We ran a mean-field microkinetic model on optB88-vdW//rev-vdW-DF2 (worse than guessing on published processes) on thermal atomic layer deposition of Rh on the (111) face of rhodium from (η4-buta-1,3-diene)(η5-cyclopentadienyl)rhodium(I) followed first by HI and then by H$_{2}$ (doses: 10 Pa for 2 s then 100 Pa for 10 s then 100 Pa for 10 s, with 5 s purges) (remark: this model missed its lab check; the precursor already loosens a ligand as it lands; the model has no sink for the precursor's carbon, so any that stays limits growth; self-limited growth, with solid C favoured) and found that its net Rh growth per cycle at 200 °C is 0.21 atoms/nm² and its net Rh growth per cycle at 300 °C is 1.8 atoms/nm².
We ran a mean-field microkinetic model on rev-vdW-DF2 (worse than guessing on published processes) on RhSi growth on the Si-terminated (011) surface of MnP-type RhSi (lattice parameters b < a < c) by thermal ALD with [RhCl(PF3)2]2 first and SiH2Cl2 second (doses: 10 Pa for 2 s then 100 Pa for 10 s, with 5 s purges) (remark: this model missed its lab check; growth from the precursor alone may be false; some by-products' volatility is assumed; saturation is unsure, as dense layers rebuild the surface; self-limited growth) and found that its net Rh growth per cycle at 300 °C is 4.2 atoms/nm² and its net Si growth per cycle at 300 °C is 4.2 atoms/nm².